We ran LAK on r²SCAN geometries on an O atom (bonded to 2 In and 1 Ga; 3.89 Å from the defect) at interstitial H (charge -1; as a hydroxyl; nearest metals Zn at 2.5 Å, In at 2.7 Å, In at 2.9 Å, Zn at 3.0 Å and In at 3.4 Å) in low-density amorphous InGaZnO4 (5.24 g/cm³) (remark: such values missed their lab check; a learned potential made the glass; the structure isn't a minimum in HSE06; it may ionize in a larger cell; metals trap two of the electrons, and in HSE06 such forms are almost never as stable as charge +1) and found that its C_Q(¹⁷O) is 5.97 MHz.